First-principles data

When the reaction [C4H12NSi]* + Ru(chd)(CO)3 → [C4H12NSi]Ru(chd)(CO)2* + CO (Ru(chd)(CO)3 = tricarbonyl(1,3-cyclohexadiene)ruthenium) at a full inhibitor layer of bis(dimethylamino)dimethylsilane (bound by SiMe2(NMe2)2 + H* → SiC4H12N* + C2H7N; 2.1 per nm²) on amorphous SiO2 with 4.1 OH per nm² (1.45 nm² cell, gas at 10 Pa) is calculated with transition-state theory on optB88-vdW//r2SCAN+rVV10 (remark: not checked against measurements; an unconfirmed saddle; one patch of a glass that a learned potential made; the separated products may be too high; the slab has a lower form; with estimated vibrations), the log10(net TOF / s⁻¹) at 150 °C, without competing reactions is -13.1, the log10(net TOF / s⁻¹) at 250 °C, without competing reactions is -10.7 and the log10(net TOF / s⁻¹) at 350 °C, without competing reactions is -9.0.

We ran PBEsol on zinc-blende GaN doped with 6.25% Be on the cation sublattice and compensated by 2.08% vacancies on the N sublattice (stress-free, one quasi-random Ga45Be3N47 cell) (remark: not checked against measurements) and found that its lattice parameter a is 4.479 angstrom.

When a free pair of neutral mercury and bismuth atoms (lowest electronic state found, classical scattering by the repulsive part of the potential, by centre-of-mass energy) is calculated with scalar-relativistic CCSD(T) (remark: not checked against measurements), the σMT(E = 100 eV) is 6.33 Å² and the σMT(E = 300 eV) is 4.26 Å².

When the transition state of the gas-phase silylation Ru(C2H5)Cp(CO)2 + SiHCl3 → Ru(SiCl3)Cp(CO)2 + C2H6 (singlet path) is calculated with ωB97X-D3(BJ), the bond-breaking Ru···C distance is 2.21 angstrom, the bond order (Mayer) of the Ru–C bond undergoing cleavage is 0.81, the bond-breaking H···Si distance is 1.90 angstrom, the bond order (Mayer) of the H–Si bond undergoing cleavage is 0.29, the r_Ru–Si (forming bond) is 2.33 angstrom and the forming-bond Ru-Si Mayer BO is 0.88.

We ran LC-ωPBE-D3(BJ)/SMD//B3LYP-D4 on the cleavage of the In–P bond by HBr in water for the InCl2(H2O)-PH2 cluster model of InP (3 further explicit waters, etchant at 1 mol/L, its parts already together, a path on which the metal first binds the new group) (remark: this method missed its lab check; the change with temperature is unreliable; the metal has fewer neighbors than in many solids, so may react far more easily than its film; the metal may hold too few waters; ωB97M-V's barriers on metals are below measured ones) and found that its log10 of the pseudo-first-order Eyring rate constant per bond in s⁻¹ at 80 °C and 1 mol/L preassociated etchant is 7.3.

When the gas-phase dissociative electron attachment e⁻ + ZnMeCl → ZnCl⁻ + CH3 is calculated with PBE0-D3(BJ)//ωB97X-D3(BJ) (remark: not checked against measurements), the thermochemical threshold at 0 K is 1.04 eV.

When the reaction TaH3Cp2* → TaH3(Cp)* + (Cp)* on Si-terminated TaSi2(10-12) is calculated with harmonic transition-state theory on optB88-vdW//rev-vdW-DF2 (remark: the same calculation in rev-vdW-DF2 missed its lab check on barriers; the surface itself rearranges; it probably has a faster way to split; DFT didn't follow the whole path), the common logarithm of the rate constant of the back reaction in s⁻¹ per site, at 300 °C and unit coverages is -3.4.

We ran RPBE on carbon at the Σ9 (114)[1-10] symmetric tilt grain boundary in fcc iridium (one solute atom per 1.25 nm²) (remark: only its sign in r2SCAN was checked against measurements; the parted cell's thin grains changed as it relaxed) and found that its Rice-Wang embrittlement energy per solute atom, signed negative for embrittlers and positive for cohesion enhancers, solute at its lowest-energy site on either fracture surface is -0.79 eV.

When a C atom (in CH3; bonded to 3 H, and to Al of the surface) of reacted AlMe3 (split into C2H6Al (on Al and O) and CH3 (on Al)) on bare amorphous Al2O3 (coverage 0.90 per nm²) is calculated with r2SCAN on r2SCAN+rVV10 geometries (remark: one small patch, and a learned potential made the glass; other products may be lower), the ground-state Bader charge of C is -0.60 e, the Bader atomic charge q(C) in the core-hole final state, hole charge counted is -1.33 e and the screening electrons gained by the adsorbate with the core hole (Bader count, which overstates charge transfer) is 0.17.

We ran PBE0-D3(BJ)/SMD//B3LYP-D4 with no outer waters on the aqueous conversion of [InCl5(H2O)]²⁻ (octahedral, singlet) to [InCl5]²⁻ (trigonal bipyramidal, singlet) (balanced by liquid water) (remark: not checked against measurements) and found that its Gibbs energy change under standard-state conditions at 25 °C is -12.5 kJ mol⁻¹.

When a Cl atom (in CH3AlCl; bonded to Al; accepting 3 H bonds from N) of the adsorbed product of the step N-H* + AlMe2Cl → N-AlMeCl* + CH4 on AlN(10-10), with one NH2 on each top Al and one H on each top N (coverage 1.08 per nm²) is calculated with HSE06 ΔSCF on r2SCAN+rVV10 geometries (remark: its lab check passed, but had no case like this; the product may have lower forms), the chlorine 2p3/2 ionisation energy referred to the adsorbate-free surface's vacuum level after calibration against a single measured line is 203.23 eV.

We ran ωB97M-V/SMD//B3LYP-D4 on the aqueous cleavage of the Si-N bond of Si(NH2)2(OH)-NHSiH3 (a cluster model of silicon nitride) by water (helped by HF) (3 further explicit waters, etchant at 1 mol/L, associative path) (remark: this method missed its lab check) and found that its electronic energy of the reactant complex relative to the isolated reactants is -69.7 kJ mol⁻¹, its electronic energy of the first transition state (Si-O bond formation) relative to the separated reactants is -52.4 kJ mol⁻¹, its electronic energy of adduct IM1 with respect to the separated reactants is -79.2 kJ mol⁻¹, its TS2 electronic energy (H transfer, vs. free reactants) is -70.2 kJ mol⁻¹, its Eel(INT2, adduct) − Eel(separated reactants) is -79.0 kJ mol⁻¹ and its electronic energy of the third transition state (2 hydrogen transfers) with respect to the isolated reactants is -59.4 kJ mol⁻¹.

When hexagonal YZnSn (P63/mmc, hexagonal) (r2SCAN structure) is calculated with r2SCAN, the average Fermi velocity is 5.53 ×10⁵ m/s.

We ran rev-vdW-DF2 on the reaction C2H4* + O* → CH2CH* + OH* on W(110) (remark: this method missed its lab check) and found that its activation barrier from reactants adsorbed at infinite separation is 1.44 eV.

We ran r2SCAN+rVV10 on tetragonal (P42/nmc) HfO2 doped with 6.25 at.% C (cation basis) (stress-free, one quasi-random Hf30C2O64 cell) (remark: the tetragonal cell is distorted, and is tetragonal only on average) and found that its cell volume divided by the number of cation sites is 33.19 Å^3.

When an isolated pair of neutral Pt and Bi atoms (lowest electronic state found, relative to the separate atoms) is calculated with scalar-relativistic r2SCAN (remark: not checked against measurements; lacks spin-orbit coupling, which matters here), the interatomic potential energy U(r) at r = 1.2 Å is 165.0 eV, the interatomic potential energy U(r) at r = 1.3 Å is 106.8 eV, the interatomic potential energy U(r) at r = 1.4 Å is 68.43 eV, the interatomic potential energy U(r) at r = 1.5 Å is 43.23 eV, the interatomic potential energy U(r) at r = 1.6 Å is 26.22 eV and the interatomic potential energy U(r) at r = 1.8 Å is 7.872 eV.